Relaxed structures from a DFT study of Mg on Si's site next to O on C's site in SiC (P63mc)

They can include metastable forms and reference structures, such as a clean host or a free molecule. Learned potentials proposed many of the starting structures, and made any amorphous part.

A periodic cell (C199MgOSi199), relaxed in DD-r2SCAN (15.1% exact exchange):
400
Lattice="15.3472 0 0 -7.6736 13.2911 0 0 0 20.0951" pbc="T T T"
Si 0 0.001 -0.001
Si 3.069 0.001 0
Si 6.138 0.001 -0.001
Si 9.208 0.001 -0.002
Si 12.277 0.001 -0.002
Si -1.535 2.659 0
Si 1.535 2.658 0
Si 4.603 2.658 0
Si 7.674 2.659 0
Si 10.743 2.659 -0.001
Si -3.07 5.316 -0.002
Si 0 5.317 -0.002
Si 6.139 5.317 -0.002
Si 9.208 5.316 -0.002
Si -4.604 7.974 -0.001
Si -1.535 7.974 -0.001
Si 7.673 7.974 -0.001
Si -6.139 10.633 -0.001
Si -3.07 10.633 -0.001
C 0 -0.001 1.885
C 3.069 -0.001 1.886
C 6.138 -0.001 1.885
C 9.209 0 1.882
C 12.277 0 1.882
C -1.535 2.658 1.884
C 1.536 2.657 1.886
C 4.603 2.657 1.886
C 7.674 2.658 1.884
C 10.743 2.658 1.883
C -3.07 5.316 1.883
C -0.001 5.317 1.882
C 3.069 5.318 1.881
C 6.139 5.317 1.882
C 9.208 5.316 1.883
C -4.604 7.974 1.885
C -1.535 7.975 1.884
C 1.535 7.975 1.882
C 4.604 7.975 1.882
C 7.673 7.975 1.884
C -6.139 10.633 1.886
C -3.07 10.633 1.886
C 0 10.632 1.883
C 3.069 10.633 1.882
C 6.139 10.632 1.883
Si -0.001 1.773 2.512
Si 3.069 1.769 2.517
Si 6.139 1.773 2.512
Si 9.208 1.772 2.512
Si 12.278 1.772 2.512
Si -1.534 4.43 2.512
Si 1.535 4.432 2.51
Si 4.603 4.432 2.51
Si 7.673 4.43 2.512
Si 10.743 4.43 2.511
Si -3.069 7.087 2.51
Si 0.001 7.088 2.51
Si 3.069 7.088 2.51
Si 6.138 7.088 2.51
Si 9.207 7.087 2.51
Si -4.604 9.745 2.508
Si -1.534 9.747 2.51
Si 1.535 9.746 2.51
Si 4.603 9.746 2.51
Si 7.673 9.747 2.51
Si -6.138 12.406 2.513
Si -3.071 12.406 2.513
Si 0.002 12.405 2.508
Si 3.069 12.405 2.51
Si 6.137 12.405 2.508
C -0.001 1.772 4.399
C 3.069 1.766 4.413
C 6.139 1.772 4.399
C 9.208 1.772 4.402
C 12.278 1.772 4.402
C -1.534 4.43 4.402
C 1.535 4.433 4.397
C 4.603 4.433 4.397
C 7.673 4.43 4.402
C 10.743 4.43 4.402
C -3.069 7.087 4.402
C 0 7.089 4.401
C 3.069 7.09 4.401
C 6.138 7.089 4.401
C 9.207 7.087 4.402
C -4.604 9.744 4.403
C -1.535 9.746 4.405
C 1.535 9.746 4.401
C 4.604 9.746 4.401
C 7.673 9.746 4.405
C -6.138 12.404 4.408
C -3.071 12.404 4.408
C 0.003 12.403 4.395
C 3.069 12.404 4.399
C 6.135 12.403 4.395
Si 6.146 0 5.017
Si 9.209 0 5.021
Si 12.276 0 5.021
Si 15.34 0 5.017
Si -1.534 2.657 5.025
Si 1.533 2.662 5.023
Si 4.605 2.662 5.023
Si 7.672 2.657 5.025
Si 10.743 2.656 5.024
Si -3.069 5.313 5.022
Si 0.001 5.316 5.022
Si 3.069 5.317 5.023
Si 6.137 5.316 5.022
Si 9.207 5.313 5.022
Si -1.533 7.971 5.019
Si 1.535 7.974 5.022
Si 4.603 7.974 5.022
Si 7.671 7.971 5.019
Si 10.743 7.969 5.018
Si -3.068 10.632 5.01
Si 0.003 10.635 5.02
Si 3.069 10.634 5.021
Si 6.135 10.635 5.02
Si 9.207 10.632 5.01
Si -4.604 13.288 5.04
C 9.211 -0.001 6.903
C 12.275 -0.001 6.903
C -1.534 2.657 6.909
C 1.535 2.666 6.891
C 4.604 2.666 6.891
C 7.672 2.657 6.909
C 10.743 2.657 6.907
C -3.069 5.315 6.907
C 0 5.319 6.904
C 3.069 5.319 6.905
C 6.139 5.319 6.904
C 9.207 5.315 6.907
C -1.534 7.974 6.905
C 1.534 7.976 6.906
C 4.604 7.976 6.906
C 7.672 7.974 6.905
C 10.743 7.969 6.906
C -3.071 10.626 6.919
C -0.002 10.632 6.906
C 3.069 10.633 6.906
C 6.14 10.632 6.906
C 9.209 10.626 6.919
C -1.524 13.286 6.889
C 7.662 13.286 6.889
C -4.604 13.279 6.965
Si -4.604 11.495 7.445
Si 7.679 0.884 7.541
Si 10.743 0.885 7.536
Si 13.807 0.885 7.541
Si 0.002 3.546 7.542
Si 3.069 3.541 7.535
Si 6.136 3.546 7.542
Si 9.207 3.541 7.537
Si 12.279 3.541 7.537
Si -1.533 6.199 7.534
Si 1.535 6.202 7.536
Si 4.603 6.202 7.536
Si 7.671 6.199 7.534
Si 10.743 6.193 7.535
Si -3.067 8.843 7.527
Si 9.206 8.843 7.527
Si 0.002 8.861 7.534
Si 3.069 8.861 7.535
Si 6.136 8.861 7.534
Si -1.528 11.531 7.524
Si 1.536 11.522 7.534
Si 4.602 11.522 7.534
Si 7.666 11.531 7.524
Si 1.495 0.907 7.557
Si 4.643 0.907 7.557
O -4.604 11.293 9.339
C 7.71 0.881 9.429
C 10.743 0.885 9.426
C 13.776 0.881 9.429
C 1.372 0.971 9.36
C 4.767 0.971 9.36
C 3.069 3.544 9.422
C 9.211 3.546 9.426
C 12.275 3.546 9.426
C -0.015 3.576 9.428
C 6.154 3.576 9.428
C -1.542 6.211 9.424
C 1.534 6.208 9.425
C 4.605 6.208 9.425
C 7.68 6.211 9.424
C 10.743 6.201 9.425
C -3.076 8.854 9.42
C -0.003 8.864 9.425
C 3.069 8.863 9.425
C 6.141 8.864 9.425
C 9.214 8.854 9.42
C -1.566 11.528 9.416
C 1.53 11.52 9.424
C 4.608 11.52 9.424
C 7.705 11.529 9.416
Si -0.009 0.04 10.042
Mg 3.069 0.019 10.016
Si 6.147 0.04 10.042
Si -1.535 2.66 10.044
Si 1.516 2.653 10.034
Si 4.622 2.653 10.033
Si 7.673 2.66 10.044
Si 10.743 2.657 10.047
Si -3.069 5.313 10.048
Si -0.004 5.326 10.048
Si 3.069 5.309 10.045
Si 6.143 5.326 10.048
Si 9.207 5.313 10.048
Si 1.537 7.974 10.047
Si 4.601 7.974 10.047
Si -0.002 10.635 10.048
Si 3.069 10.632 10.047
Si 6.14 10.635 10.048
Si 9.219 0.004 10.051
Si 12.267 0.004 10.051
Si -1.525 7.967 10.05
Si 7.664 7.967 10.05
Si 10.743 7.956 10.056
Si -3.006 10.573 10.06
Si 9.144 10.573 10.06
C -0.002 0.001 11.932
C 6.14 0.001 11.932
C 9.211 -0.001 11.934
C 12.275 -0.001 11.934
C -1.535 2.659 11.931
C 1.535 2.658 11.929
C 4.604 2.658 11.929
C 7.674 2.659 11.931
C 10.743 2.658 11.931
C -3.07 5.317 11.931
C -0.001 5.321 11.933
C 3.069 5.318 11.93
C 6.139 5.321 11.933
C 9.208 5.317 11.931
C -4.604 7.973 11.932
C -1.537 7.978 11.93
C 1.534 7.978 11.93
C 4.605 7.978 11.93
C 7.675 7.978 11.93
C -6.119 10.644 11.906
C -3.09 10.644 11.906
C -0.004 10.637 11.928
C 3.069 10.635 11.93
C 6.143 10.637 11.928
C -4.604 13.28 12.086
Si 0.006 1.774 12.559
Si 3.069 1.754 12.567
Si 6.133 1.774 12.559
Si 9.207 1.773 12.56
Si 12.279 1.773 12.56
Si -1.532 4.429 12.559
Si 1.536 4.424 12.556
Si 4.602 4.424 12.556
Si 7.671 4.429 12.559
Si 10.743 4.429 12.56
Si -3.068 7.084 12.562
Si 0.002 7.088 12.562
Si 3.069 7.087 12.558
Si 6.136 7.088 12.562
Si 9.206 7.084 12.562
Si -4.604 9.743 12.562
Si -1.534 9.749 12.555
Si 1.534 9.748 12.559
Si 4.604 9.748 12.559
Si 7.672 9.749 12.555
Si -6.124 12.431 12.577
Si -3.084 12.431 12.577
Si -0.004 12.414 12.56
Si 3.069 12.407 12.564
Si 6.142 12.414 12.56
C -1.535 4.431 14.45
C 1.533 4.434 14.45
C 4.605 4.434 14.45
C 7.673 4.431 14.45
C 10.743 4.431 14.45
C -3.07 7.089 14.449
C 3.069 7.091 14.449
C 9.209 7.089 14.449
C -1.539 9.749 14.443
C 1.534 9.748 14.448
C 4.605 9.748 14.448
C 7.677 9.749 14.443
C -4.604 9.751 14.447
C 0.001 1.772 14.454
C 3.069 1.788 14.469
C 6.137 1.772 14.454
C 9.208 1.773 14.451
C 12.278 1.773 14.451
C -0.001 7.091 14.45
C 6.139 7.091 14.45
C -6.157 12.395 14.471
C -3.052 12.395 14.471
C 0.003 12.406 14.451
C 3.069 12.406 14.453
C 6.135 12.406 14.451
Si 3.069 0.001 15.058
Si 6.142 -0.001 15.078
Si 9.208 0.001 15.071
Si 12.277 0.001 15.071
Si 15.344 -0.001 15.078
Si -1.533 2.657 15.071
Si 1.537 2.661 15.076
Si 4.602 2.661 15.076
Si 7.671 2.657 15.071
Si 10.743 2.658 15.071
Si -3.069 5.315 15.071
Si 0.001 5.316 15.07
Si 3.069 5.316 15.069
Si 6.138 5.316 15.07
Si 9.207 5.315 15.071
Si -4.604 7.976 15.071
Si -1.535 7.975 15.069
Si 1.535 7.976 15.07
Si 4.603 7.976 15.07
Si 7.674 7.975 15.069
Si -6.142 10.637 15.079
Si -3.067 10.637 15.079
Si -0.001 10.637 15.068
Si 3.069 10.635 15.07
Si 6.139 10.637 15.068
C 3.069 0 16.954
C 6.142 0.002 16.962
C 9.208 0.001 16.956
C 12.277 0.001 16.956
C 15.344 0.002 16.962
C -1.536 2.659 16.957
C 1.532 2.661 16.961
C 4.606 2.661 16.961
C 7.674 2.659 16.957
C 10.743 2.659 16.955
C -3.07 5.317 16.955
C -0.001 5.317 16.955
C 3.069 5.317 16.955
C 6.139 5.317 16.955
C 9.208 5.317 16.955
C -4.604 7.975 16.955
C -1.536 7.976 16.953
C 1.534 7.976 16.954
C 4.604 7.976 16.954
C 7.674 7.976 16.953
C -3.07 10.629 16.961
C -0.002 10.633 16.953
C 3.069 10.633 16.954
C 6.14 10.633 16.953
C 9.209 10.629 16.961
Si 1.536 0.887 17.583
Si 4.603 0.887 17.583
Si 7.674 0.888 17.586
Si 10.743 0.887 17.583
Si 13.812 0.888 17.586
Si -0.001 3.545 17.585
Si 3.069 3.544 17.584
Si 6.139 3.545 17.585
Si 9.208 3.545 17.583
Si 12.278 3.545 17.583
Si -1.535 6.203 17.582
Si 1.535 6.202 17.582
Si 4.604 6.202 17.582
Si 7.673 6.203 17.582
Si 10.743 6.202 17.582
Si -3.07 8.86 17.586
Si 0 8.861 17.582
Si 3.069 8.861 17.582
Si 6.139 8.861 17.582
Si 9.208 8.86 17.586
Si -4.604 11.521 17.584
Si -1.535 11.52 17.585
Si 1.534 11.52 17.582
Si 4.604 11.52 17.582
Si 7.674 11.52 17.585
C 1.535 0.886 19.476
C 4.603 0.886 19.476
C 7.674 0.887 19.476
C 10.743 0.887 19.473
C 13.812 0.887 19.476
C -0.001 3.545 19.476
C 3.069 3.545 19.475
C 6.139 3.545 19.476
C 9.208 3.545 19.474
C 12.277 3.545 19.474
C -1.535 6.203 19.473
C 1.534 6.203 19.473
C 4.604 6.203 19.473
C 7.674 6.203 19.473
C 10.743 6.203 19.473
C -3.07 8.86 19.476
C -0.001 8.861 19.472
C 3.069 8.861 19.472
C 6.139 8.861 19.472
C 9.208 8.86 19.476
C -4.604 11.519 19.476
C -1.535 11.519 19.475
C 1.534 11.519 19.473
C 4.604 11.519 19.473
C 7.673 11.519 19.475
Si 3.069 5.317 20.093
Si 1.534 7.974 20.093
Si 4.604 7.974 20.092
Si 0 10.632 20.093
Si 3.069 10.633 20.092
Si 6.139 10.632 20.093

A periodic cell (C199MgOSi199, charge -1, net moment 1 μB), relaxed in DD-r2SCAN (15.1% exact exchange):
400
Lattice="15.3472 0 0 -7.6736 13.2911 0 0 0 20.0951" pbc="T T T"
Si 3.069 0.001 -0.002
Si 9.209 0.001 -0.001
Si 12.277 0.001 -0.001
Si -1.536 2.659 0
Si 1.534 2.659 -0.002
Si 4.604 2.659 -0.002
Si 7.674 2.659 0
Si 10.743 2.659 0
Si -3.07 5.316 0
Si -0.001 5.317 -0.001
Si 3.069 5.317 -0.002
Si 6.139 5.317 -0.001
Si 9.208 5.316 0
Si -1.535 7.974 -0.001
Si 1.534 7.975 -0.001
Si 4.604 7.975 -0.001
Si 7.673 7.974 -0.001
Si 10.743 7.972 -0.002
Si -6.139 10.633 -0.001
Si -3.07 10.633 -0.001
Si 0 10.633 -0.002
Si 3.069 10.633 -0.001
Si 6.138 10.633 -0.002
C 3.069 0.003 1.879
C 6.142 0.002 1.877
C 9.209 0.001 1.882
C 12.276 0.001 1.882
C 15.344 0.002 1.877
C -1.536 2.66 1.883
C 1.533 2.661 1.88
C 4.605 2.661 1.88
C 7.675 2.66 1.883
C 10.743 2.659 1.884
C -3.07 5.316 1.884
C -0.001 5.319 1.882
C 3.069 5.319 1.88
C 6.14 5.319 1.882
C 9.208 5.316 1.884
C -1.535 7.974 1.881
C 1.534 7.976 1.883
C 4.604 7.976 1.883
C 7.673 7.974 1.881
C 10.743 7.971 1.879
C -6.14 10.633 1.881
C -3.069 10.633 1.881
C 0.001 10.634 1.879
C 3.069 10.634 1.883
C 6.137 10.634 1.879
Si -0.001 1.774 2.511
Si 3.069 1.776 2.51
Si 6.139 1.774 2.511
Si 9.208 1.773 2.513
Si 12.278 1.773 2.513
Si -1.535 4.431 2.513
Si 1.535 4.433 2.51
Si 4.604 4.433 2.51
Si 7.673 4.431 2.513
Si 10.743 4.431 2.513
Si -3.07 7.089 2.512
Si 0 7.09 2.513
Si 3.069 7.09 2.512
Si 6.139 7.09 2.513
Si 9.208 7.089 2.512
Si -4.604 9.743 2.504
Si -1.533 9.747 2.509
Si 1.534 9.748 2.513
Si 4.604 9.748 2.513
Si 7.671 9.747 2.509
Si -6.142 12.41 2.506
Si -3.067 12.41 2.506
Si 0.001 12.406 2.509
Si 3.069 12.406 2.512
Si 6.137 12.406 2.509
C -0.002 1.775 4.397
C 3.069 1.779 4.391
C 6.14 1.775 4.397
C 9.208 1.773 4.402
C 12.278 1.773 4.402
C -1.535 4.431 4.403
C 1.534 4.437 4.395
C 4.604 4.437 4.395
C 7.673 4.431 4.403
C 10.743 4.431 4.403
C -3.069 7.088 4.402
C -0.001 7.092 4.401
C 3.069 7.093 4.401
C 6.139 7.092 4.401
C 9.207 7.088 4.402
C -4.604 9.732 4.387
C -1.532 9.747 4.392
C 1.534 9.749 4.403
C 4.604 9.749 4.403
C 7.671 9.747 4.392
C -6.15 12.415 4.388
C -3.059 12.415 4.388
C 0.004 12.405 4.395
C 3.069 12.406 4.4
C 6.134 12.405 4.395
Si 6.145 0.001 5.016
Si 9.208 0 5.023
Si 12.277 0 5.023
Si 15.341 0.001 5.016
Si -1.533 2.658 5.026
Si 1.537 2.664 5.018
Si 4.602 2.664 5.018
Si 7.671 2.658 5.026
Si 10.743 2.658 5.025
Si -3.068 5.316 5.024
Si 0.001 5.319 5.023
Si 3.069 5.319 5.022
Si 6.138 5.319 5.023
Si 9.207 5.316 5.024
Si -1.535 7.98 5.021
Si 1.534 7.977 5.024
Si 4.604 7.977 5.024
Si 7.674 7.98 5.021
Si 10.743 7.972 5.019
Si -6.127 10.642 5.004
Si -3.082 10.642 5.004
Si -0.003 10.635 5.022
Si 3.069 10.635 5.024
Si 6.142 10.635 5.022
Si -4.604 13.285 5.021
C 9.21 0 6.905
C 12.276 0 6.905
C 3.069 0.066 6.921
C -1.534 2.658 6.909
C 1.532 2.677 6.888
C 4.607 2.677 6.888
C 7.672 2.658 6.909
C 10.743 2.658 6.908
C -3.07 5.316 6.908
C -0.002 5.323 6.905
C 3.069 5.323 6.905
C 6.14 5.323 6.905
C 9.208 5.316 6.908
C -4.604 7.975 6.91
C -1.536 7.975 6.907
C 1.533 7.979 6.908
C 4.605 7.979 6.908
C 7.674 7.975 6.907
C -3.031 10.607 6.898
C -0.001 10.636 6.91
C 3.069 10.635 6.909
C 6.14 10.636 6.91
C 9.169 10.607 6.898
C -1.528 13.285 6.889
C 7.666 13.285 6.889
Si -4.604 11.531 7.038
Si 7.674 0.883 7.541
Si 10.743 0.884 7.537
Si 13.812 0.883 7.541
Si 0.002 3.55 7.54
Si 3.069 3.543 7.533
Si 6.136 3.55 7.54
Si 9.206 3.542 7.538
Si 12.279 3.542 7.538
Si -1.534 6.203 7.535
Si 1.535 6.205 7.536
Si 4.604 6.205 7.536
Si 7.672 6.203 7.535
Si 10.743 6.199 7.537
Si -3.067 8.854 7.539
Si -0.002 8.864 7.536
Si 3.069 8.863 7.536
Si 6.141 8.864 7.536
Si 9.205 8.854 7.539
Si -1.537 11.526 7.537
Si 1.533 11.522 7.535
Si 4.605 11.522 7.535
Si 7.675 11.526 7.537
Si 1.5 0.916 7.553
Si 4.638 0.916 7.553
C 7.706 0.878 9.43
C 10.743 0.883 9.427
C 13.78 0.878 9.43
C 1.378 0.967 9.357
C 4.76 0.967 9.357
C 3.069 3.544 9.421
C 9.21 3.543 9.427
C 12.276 3.543 9.427
C -0.013 3.574 9.428
C 6.151 3.574 9.428
C -1.541 6.21 9.426
C 1.534 6.208 9.426
C 4.605 6.208 9.426
C 7.679 6.21 9.426
C 10.743 6.196 9.428
C -3.077 8.852 9.432
C -0.005 8.864 9.428
C 3.069 8.863 9.426
C 6.143 8.864 9.427
C 9.215 8.852 9.432
C -1.588 11.522 9.43
C 1.526 11.518 9.427
C 4.613 11.518 9.427
C 7.726 11.522 9.43
O -4.604 11.248 9.626
Si 0.001 0.032 10.041
Si 6.138 0.032 10.041
Si 9.216 0.001 10.05
Si 12.27 0.001 10.05
Si 1.521 2.646 10.031
Si 4.618 2.646 10.031
Si -1.532 2.656 10.043
Si 7.67 2.656 10.043
Si 10.743 2.655 10.046
Si -3.068 5.312 10.048
Si -0.005 5.324 10.047
Si 3.069 5.308 10.043
Si 6.143 5.324 10.047
Si 9.206 5.312 10.048
Si 1.534 7.976 10.047
Si 4.604 7.976 10.047
Si -0.018 10.635 10.05
Si 3.069 10.632 10.047
Si 6.156 10.635 10.05
Mg -4.604 13.254 9.99
Si -1.532 7.97 10.052
Si 7.67 7.97 10.052
Si 10.743 7.955 10.058
Si -3.063 10.58 10.09
Si 9.202 10.58 10.09
C -1.534 2.656 11.931
C 1.536 2.654 11.929
C 4.603 2.654 11.929
C 7.672 2.656 11.931
C 10.743 2.656 11.932
C -3.069 5.314 11.933
C 0 5.318 11.933
C 3.069 5.316 11.93
C 6.138 5.318 11.933
C 9.207 5.314 11.933
C -1.535 7.973 11.936
C 1.534 7.975 11.932
C 4.604 7.975 11.932
C 7.673 7.973 11.936
C 10.743 7.969 11.939
C -6.136 10.626 11.947
C -3.073 10.626 11.947
C -0.004 10.633 11.933
C 3.069 10.633 11.932
C 6.143 10.633 11.933
C -7.674 13.289 11.936
C -1.535 13.289 11.936
C 1.537 13.288 11.935
C 4.602 13.288 11.935
C -4.604 13.274 12.087
Si 3.069 1.743 12.563
Si 0.008 1.769 12.557
Si 6.131 1.769 12.557
Si 9.206 1.77 12.558
Si 12.28 1.77 12.558
Si -1.532 4.426 12.558
Si 1.537 4.419 12.554
Si 4.602 4.419 12.554
Si 7.67 4.426 12.558
Si 10.743 4.427 12.559
Si -3.068 7.083 12.564
Si 0.002 7.085 12.562
Si 3.069 7.085 12.557
Si 6.137 7.085 12.562
Si 9.206 7.083 12.564
Si -4.604 9.74 12.579
Si -1.533 9.745 12.57
Si 1.534 9.747 12.558
Si 4.605 9.747 12.558
Si 7.671 9.744 12.57
Si -6.123 12.42 12.582
Si -3.086 12.42 12.582
Si -0.006 12.41 12.56
Si 3.069 12.405 12.563
Si 6.145 12.41 12.56
C 1.534 4.431 14.449
C 4.605 4.431 14.449
C 3.069 7.088 14.449
C 1.535 9.746 14.45
C 4.604 9.746 14.45
C 0.001 1.77 14.454
C 3.069 1.786 14.469
C 6.137 1.77 14.454
C 9.208 1.771 14.451
C 12.278 1.771 14.451
C -1.535 4.429 14.45
C 7.673 4.429 14.45
C 10.743 4.429 14.45
C -3.069 7.086 14.453
C 0 7.088 14.452
C 6.138 7.088 14.452
C 9.208 7.086 14.453
C -4.604 9.745 14.463
C -1.533 9.743 14.457
C 7.672 9.743 14.457
C -6.157 12.392 14.479
C -3.051 12.392 14.479
C 0.003 12.404 14.453
C 3.069 12.404 14.453
C 6.135 12.404 14.453
Si 3.069 -0.001 15.059
Si 9.208 -0.001 15.07
Si 12.277 -0.001 15.07
Si -1.532 2.655 15.069
Si 1.538 2.658 15.074
Si 4.601 2.658 15.074
Si 7.67 2.655 15.069
Si 10.743 2.656 15.069
Si -3.069 5.313 15.071
Si 0.002 5.314 15.069
Si 3.069 5.314 15.067
Si 6.137 5.314 15.069
Si 9.207 5.313 15.071
Si -4.604 7.973 15.076
Si -1.533 7.972 15.073
Si 1.535 7.974 15.07
Si 4.603 7.974 15.07
Si 7.672 7.972 15.073
Si -3.065 10.633 15.083
Si 0.001 10.634 15.072
Si 3.069 10.632 15.07
Si 6.137 10.634 15.072
Si 9.203 10.633 15.083
Si -1.533 13.288 15.079
Si 7.671 13.288 15.079
C 3.069 -0.001 16.955
C 6.143 0.001 16.963
C 9.209 0 16.956
C 12.277 0 16.956
C 15.343 0.001 16.963
C -1.536 2.658 16.956
C 1.532 2.66 16.96
C 4.607 2.66 16.96
C 7.674 2.658 16.956
C 10.743 2.658 16.955
C -3.07 5.315 16.955
C -0.001 5.316 16.955
C 3.069 5.316 16.954
C 6.139 5.316 16.955
C 9.208 5.315 16.955
C -1.535 7.973 16.957
C 1.535 7.974 16.955
C 4.604 7.974 16.955
C 7.673 7.973 16.957
C 10.743 7.972 16.959
C -3.069 10.628 16.965
C 0 10.632 16.957
C 3.069 10.632 16.955
C 6.138 10.632 16.957
C 9.208 10.628 16.965
Si 1.536 0.886 17.583
Si 4.603 0.886 17.583
Si 7.674 0.887 17.585
Si 10.743 0.886 17.583
Si 13.811 0.887 17.585
Si -0.001 3.544 17.584
Si 3.069 3.543 17.583
Si 6.139 3.544 17.584
Si 9.208 3.543 17.583
Si 12.278 3.543 17.583
Si -1.535 6.201 17.583
Si 1.535 6.201 17.582
Si 4.604 6.201 17.582
Si 7.673 6.201 17.583
Si 10.743 6.2 17.584
Si -3.07 8.859 17.588
Si 0 8.86 17.583
Si 3.069 8.86 17.583
Si 6.138 8.86 17.583
Si 9.208 8.859 17.588
Si -4.604 11.52 17.585
Si -1.535 11.519 17.586
Si 1.535 11.519 17.583
Si 4.604 11.519 17.583
Si 7.673 11.519 17.586
C 1.534 0.887 19.473
C 4.604 0.887 19.473
C 7.676 0.888 19.474
C 10.743 0.887 19.473
C 13.81 0.888 19.474
C -0.002 3.545 19.474
C 3.069 3.546 19.473
C 6.14 3.545 19.474
C 9.209 3.545 19.474
C 12.277 3.545 19.474
C -1.536 6.202 19.473
C 1.534 6.203 19.473
C 4.604 6.203 19.473
C 7.674 6.202 19.473
C 10.743 6.2 19.473
C -3.07 8.859 19.476
C 0 8.86 19.473
C 3.069 8.861 19.473
C 6.139 8.86 19.473
C 9.208 8.859 19.476
C -4.604 11.519 19.475
C -1.534 11.519 19.474
C 1.535 11.52 19.473
C 4.603 11.52 19.473
C 7.672 11.519 19.474
Si -0.001 0.002 20.092
Si 6.14 0.002 20.092
